SnTiS2Se2 [Imm2] by PET-OMat-S (machine-learned potential) -> cell volume per atom 24.1 A^3/atom